Computed values

According to r2SCAN+rVV10, Sc5 Te8 [C2/m] has a mass density of 5.28 g/cm^3, a ΔE vs. competing phases of 29 meV atom⁻¹, a crystal binding energy relative to isolated atoms of 4.52 eV/atom and a density of states at the Fermi level of 0.28 per eV per atom.
According to r2SCAN, Hf2Au [I4/mmm] has a mass density of 15.11 g/cm^3, a ΔE vs. competing phases of -67 meV atom⁻¹, a crystal binding energy relative to isolated atoms of 5.84 eV/atom and a density of states at the Fermi level of 0.28 per eV per atom.
At the r2SCAN level, Heusler Ni2HfAl [Fm-3m] shows a mass density of 9.77 g/cm^3, a ΔE vs. competing phases of 17 meV atom⁻¹, a crystal binding energy relative to isolated atoms of 5.47 eV/atom and a density of states at the Fermi level of 0.67 per eV per atom.
According to r2SCAN+rVV10, Ba1 Hf1 O6 Sr1 Zr1 [F-43m] has a mass density of 6.85 g/cm^3, a ΔE vs. competing phases of 27 meV atom⁻¹ and a crystal binding energy relative to isolated atoms of 7.06 eV/atom.
According to PBEsol, As1 Ni1 Sc2 [P2<sub>1</sub>/m] has a mass density of 5.40 g/cm^3, a ΔE vs. competing phases of 35 meV atom⁻¹ and a density of states at the Fermi level of 0.92 per eV per atom.
According to r2SCAN, Be1 Cu2 Ge1 S4 [I-4] has a mass density of 4.08 g/cm^3, a ΔE vs. competing phases of -1 meV atom⁻¹ and a crystal binding energy relative to isolated atoms of 4.03 eV/atom.
At the r2SCAN+rVV10 level, As1 Te1 Zr1 [Immm] shows a mass density of 6.85 g/cm^3, a ΔE vs. competing phases of -13 meV atom⁻¹, a crystal binding energy relative to isolated atoms of 4.89 eV/atom and a density of states at the Fermi level of 0.11 per eV per atom.
At the r2SCAN level, Cd1 Fe2 Sc6 [Immm] shows a mass density of 4.36 g/cm^3, a ΔE vs. competing phases of 52 meV atom⁻¹, a crystal binding energy relative to isolated atoms of 3.92 eV/atom and a density of states at the Fermi level of 1.02 per eV per atom.